DFT results

DFT (r2SCAN) gives Mg replacing Ru at the coherent twin interface with (10-11) twin plane in ruthenium (space group P63/mmc, No. 194) (remark: not checked against measurements) a segregation energy (on the tighter site in the fault plane, negative if bound) of -0.163 eV and a segregation energy (on the lowest site near the fault, negative if bound) of -0.193 eV.
HSE06 on r2SCAN geometries predicts that the O atom (of those within 4 Å) whose 1s level changes most at an O vacancy holding one H (charge -1; with two electrons trapped on metals) in underdense amorphous InGaZnO4 of density 5.24 g/cm³ (remark: such values missed their lab check; a learned potential made the glass; some sites may ionize in a larger cell; some sites include a lasting rearrangement of the glass; most sites are probably less stable than at charge +1) has a size of the quadrupole coupling C_Q of ¹⁷O (mean over 24 sites) of 3.93 MHz, a size of the quadrupole coupling C_Q of ¹⁷O (lowest of 24 sites) of 1.60 MHz, a size of the quadrupole coupling C_Q of ¹⁷O (highest of 24 sites) of 5.82 MHz, a scatter (1σ) of the size of the quadrupole coupling C_Q of ¹⁷O (over 24 sites) of 1.24 MHz, a size of the quadrupole coupling C_Q of ¹⁷O (mean over the 3 sites where it's bonded to 2 Ga and 1 Zn) of 4.65 MHz and a size of the quadrupole coupling C_Q of ¹⁷O (mean over the 3 sites where it's bonded to 2 In and 1 Ga) of 5.00 MHz.
ωB97M-V//r2SCAN+rVV10 predicts that the reaction Zr* + 4 F* + Si(CH3)3(OCH3)(g) → Zr vacancy + ZrF3(OCH3)(g) + SiF(CH3)3(g) at a top Zr atom (originally bonded to 6 F) on β-ZrF4(100) surface (lateral cell area of 1.54 nm²) (remark: r2SCAN+rVV10 missed its lab check on which materials etch) has an overall reaction energy per atom removed of 3.33 eV.
r2SCAN+rVV10 predicts that Cu4/W(110) (most stable of the structures adsorbed flat) has a shortest Cu-Cu distance within the cluster of 2.54 Å, a shortest distance to a surface W atom of 2.44 Å, a net Bader charge on the cluster of -0.86 e, a net Hirshfeld spin moment on the cluster of 0.0 μB and an adhesion energy against the free cluster frozen in this shape (positive if bound) of 10.97 eV.
ωB97M-V//ωB97X-D3(BJ) gives gaseous Al(SiMe3)Cl2 (name: dichloro(trimethylsilyl)aluminium) a Al 3p share of the extra electron's orbital in the relaxed anion of 46 %, a Al 3s share of the extra electron's orbital in the relaxed anion of 20 %, a Cl 3p share of the extra electron's orbital in the relaxed anion of 12 %, a Si 3p share of the extra electron's orbital in the relaxed anion of 6 %, a share of the extra electron's orbital in the relaxed anion that lies outside the free atoms' occupied shells of 9 % and a root-mean-square radius of the extra electron's orbital in the relaxed anion of 2.2 Å.
transition-state theory on optB88-vdW//r2SCAN+rVV10 gives tetrakis(tert-butoxo)hafnium adsorbed on a-Al2O3 slab with 7.2 surface OH per nm² (lateral cell area: 2.22 nm²) (remark: not checked against measurements; includes a surface proton's move; one patch of a glass that a learned potential made; the slab has a lower form) a Arrhenius activation energy of molecular desorption (250 °C) of 2.19 eV, a log10 of the rate constant of molecular desorption in s⁻¹ (150 °C) of -1.2, a log10 of the rate constant of molecular desorption in s⁻¹ (250 °C) of 3.8, a log10 of the rate constant of molecular desorption in s⁻¹ (350 °C) of 7.2 and a log10 of the rate constant of molecular desorption in s⁻¹ (450 °C) of 9.6.
r2SCAN + a Boltzmann size-effect model gives MoPt (space group Pmma) ((100) top surface, current in that plane and perpendicular to [010], single crystal with fully diffuse surfaces) (remark: not checked against measurements; its bulk resistivity comes from a calculation that missed its lab check) a thin-film resistivity at 295 K (5 nm thick) of 51.5 μΩ cm, a thin-film resistivity at 295 K (10 nm thick) of 42.5 μΩ cm and a thin-film resistivity at 295 K (20 nm thick) of 37.5 μΩ cm.
CCSD(T)//PBE0-D3(BJ) predicts that the gas-phase reaction LaEt3 → LaHEt2 + C2H4 (remark: not checked against measurements) has a reaction enthalpy at 298 K of 116.0 kJ/mol.